Simulation summary

La2O2Te [I4/mmm]; r2SCAN meta-GGA; crystal density 6.47 g cm⁻³; formation energy with respect to competing phases -219 meV/atom; cohesive energy E_c 6.47 eV per atom
orthorhombic F₅TeTl [Pnma]; r2SCAN meta-GGA; crystal density 5.77 g cm⁻³; formation energy with respect to competing phases -91 meV/atom; cohesive energy E_c 3.47 eV per atom
tetragonal LaRhSi [P4/nmm]; DFT (PBE); crystal density 6.97 g cm⁻³; cohesive energy E_c 5.78 eV per atom; D(E_F) 0.59 per eV per atom
tetragonal MoNaO₄Rb [I4̄]; r2SCAN meta-GGA; crystal density 3.18 g cm⁻³; cohesive energy E_c 4.90 eV per atom
orthorhombic BaCaPt₃Sr [Cmcm]; r²SCAN+rVV10; crystal density 8.76 g cm⁻³; formation energy with respect to competing phases 36 meV/atom; cohesive energy E_c 4.97 eV per atom; D(E_F) 0.33 per eV per atom
monoclinic Cl₂OTi [C2/m]; r²SCAN+rVV10; crystal density 2.93 g cm⁻³; cohesive energy E_c 5.05 eV per atom; vs observed: Cl2OTi (phase not stated): density = 2.45 g/cm³ (298 K)
AuSe [C2/m]; r²SCAN+D4; crystal density 9.56 g cm⁻³; formation energy with respect to competing phases -70 meV/atom
monoclinic BaNi₄Pr₃ [P2/c], NM calculation; r2SCAN meta-GGA; crystal density 6.81 g cm⁻³; D(E_F) 0.763 per eV per atom
hexagonal Ca₃Li₂S₄ [P6₃mc]; r2SCAN meta-GGA; crystal density 2.35 g cm⁻³; formation energy with respect to competing phases 25 meV/atom; cohesive energy E_c 4.48 eV per atom
hexagonal AcAl₄Ba [P6/mmm]; r2SCAN meta-GGA; crystal density 4.37 g cm⁻³; formation energy with respect to competing phases 13 meV/atom; cohesive energy E_c 3.69 eV per atom; D(E_F) 0.40 per eV per atom
trigonal AsHgTe₂Zr₂ [P3̄m1]; r2SCAN meta-GGA; crystal density 7.01 g cm⁻³; cohesive energy E_c 4.18 eV per atom; D(E_F) 0.29 per eV per atom
monoclinic Ho₂LuNi₂ [C2/m]; r2SCAN meta-GGA; crystal density 9.65 g cm⁻³; formation energy with respect to competing phases 8 meV/atom; D(E_F) 0.69 per eV per atom